Simulation summary

r2SCAN run on Ni2CoAlSe4 (P1) finished: magnetic moment = 0.0 μB/atom
PBE run on NiMgLa (Pnma, No. 62) finished: volume = 22 Å³/atom